Computed values

DFT-PBEsol predicts that ScTi7Mo2Al6 [C2] has an energy of mixing from Sc4MoAl3 and Ti4MoAl3 in the I4/mmm structure of -0.989 meV/atom.